Task: estimate the LDA result for CaHOBr in P63mc (remark: doubtful: it includes the strain energy of another functional's geometry).
Answer: formation energy -2.29 eV atom⁻¹

Q: What does vdW-DF-cx give for MgRuPtIn in P4/mmm (remark: doubtful: it includes the strain energy of another functional's geometry)?
A: The formation energy is -0.24 eV atom⁻¹.

Task: estimate the rSCAN result for HfIrSi in Pnma (remark: doubtful: it includes the strain energy of another functional's geometry).
Answer: formation energy -1.18 eV atom⁻¹

Q: What does WC give for LaPdP in P63/mmc?
A: The formation energy is -1.33 eV atom⁻¹.

Task: estimate the HSE06 result for MnIr2Ga in Fm-3m (remark: doubtful: it includes the strain energy of another functional's geometry).
Answer: formation energy -0.58 eV atom⁻¹

Task: estimate the RPA@r²SCAN result for BaSiSb2O8 in C2/m.
Answer: formation energy -2.04 eV atom⁻¹

Q: What does MACE-MPA-0 (machine-learned potential) give for ZrW2CrN2 in P4mm?
A: The formation energy is -0.62 eV atom⁻¹.

Q: What does r²SCAN+rVV10 give for Cu2CoAl4 in P4/mmm?
A: The formation energy is -0.27 eV atom⁻¹.

Task: estimate the PBEsol result for Pb2ZnS3 in I4/mmm.
Answer: formation energy -0.49 eV atom⁻¹

Task: estimate the PET-OMat-S (machine-learned potential) result for HgIn4Sb4Te in R3m.
Answer: formation energy -0.13 eV atom⁻¹

Task: estimate the r2SCAN result for In3NAsSb in Cm (Cm order with 56% unlike pairs).
Answer: formation energy 0.00 eV atom⁻¹

Q: What does SevenNet-l3i5 (machine-learned potential) give for IrNiCoCu in P3m1?
A: The formation energy is 0.06 eV atom⁻¹.

Task: estimate the LDA result for CuAg3 in Pm-3m.
Answer: formation energy 0.07 eV atom⁻¹

Q: What does PBEsol give for HfTa3O6 in R-3?
A: The formation energy is -2.74 eV atom⁻¹.

Q: What does r²SCAN+D3(BJ) give for C8H9NO in P-1?
A: The formation energy is -0.22 eV atom⁻¹.

Task: estimate the SevenNet-l3i5 (machine-learned potential) result for Ag12NiIn3 in P4/mmm.
Answer: formation energy 0.02 eV atom⁻¹

Task: estimate the LAK result for V2W2Mo3 in C2/m (remark: doubtful: it includes the strain energy of another functional's geometry).
Answer: formation energy -0.08 eV atom⁻¹

Q: What does SevenNet-0 (machine-learned potential) give for Ca2LaAg2In7 in R-3m?
A: The formation energy is -0.35 eV atom⁻¹.

Task: estimate the LDA result for Zr2I5F in Amm2.
Answer: formation energy -1.76 eV atom⁻¹

Task: estimate the PBEsol result for MgHgZnS3 in P3m1.
Answer: formation energy -0.77 eV atom⁻¹

Q: What does HSE06 give for Sn4Se5S in C2/m (remark: doubtful: it includes the strain energy of another functional's geometry)?
A: The formation energy is -0.32 eV atom⁻¹.

Q: What does r2SCAN give for Zr4CoGa in P4/mcc?
A: The formation energy is -0.34 eV atom⁻¹.

Q: What does r2SCAN give for Pt5Ag in P-62m?
A: The formation energy is 0.08 eV atom⁻¹.

Task: estimate the SevenNet-l3i5 (machine-learned potential) result for Al9In3N2 in P-3m1.
Answer: formation energy -0.01 eV atom⁻¹

Q: What does PBEsol give for YFe2N6 in P6/mmm (remark: doubtful)?
A: The formation energy is -0.22 eV atom⁻¹.

In the lab, TiO (phase not stated) shows a formation enthalpy of -519.7 kJ/mol (298 K).
Q: What does HSE06 give for TiO in P-62m (remark: doubtful: it includes the strain energy of another functional's geometry)?
A: The formation energy is -2.71 eV atom⁻¹.

Q: What does PBEsol give for Li2PtCl6 in Fm-3m?
A: The formation energy is -0.97 eV atom⁻¹.

Q: What does PET-MAD-S 1.6 (machine-learned potential) give for In5N2As2Sb in R3m?
A: The formation energy is 0.03 eV atom⁻¹.

Q: What does PBEsol give for Zr2TiSi2 in P4/mbm?
A: The formation energy is -0.92 eV atom⁻¹.

Q: What does PET-OMAD-S (machine-learned potential) give for Li2SiSe3 in Cmc21?
A: The formation energy is -0.86 eV atom⁻¹.

Q: What does HSE06 give for UAuGa in P63/mmc?
A: The formation energy is -0.59 eV atom⁻¹.

Q: What does r²SCAN+D3(BJ) give for TiV3In2B2 in P3m1?
A: The formation energy is -0.34 eV atom⁻¹.